First-principles data

C40 NbGe2
functional: GGA-PBEsol
N(E) within ~0.4 eV of E_F: 0.356 states/eV per atom

Nb2Te (space group P4/nmm)
functional: HSE06+D3(BJ)
N(E) within ~0.4 eV of E_F: 0.482 states/eV per atom

NbMo3W2CN5 (space group Pm)
functional: MS-B86bl
N(E) within ~0.4 eV of E_F: 0.415 states/eV per atom

Ca3YAu4 (space group Im-3m), neutral Ca vacancy, 32-atom cell
functional: GGA-PBEsol
N(E) within ~0.4 eV of E_F: 0.637 states/eV per atom

Ba2Sr2Zn (space group I4/mmm), Ca substituting for Ba, 10% Ca
functional: r²SCAN
N(E) within ~0.4 eV of E_F: 1.084 states/eV per atom

intermetallic Ag2Al (space group P-62m, No. 189), Al_{i}⁰ center, 27-atom cell
functional: GGA-PBEsol
N(E) within ~0.4 eV of E_F: 0.251 states/eV per atom

Mg6Y2Zr (space group P6/mmm), neutral Mg vacancy, 27-atom cell
functional: HSE
N(E) within ~0.4 eV of E_F: 0.706 states/eV per atom

Ru5Al6 (space group C2/m)
functional: HSE
N(E) within ~0.4 eV of E_F: 0.388 states/eV per atom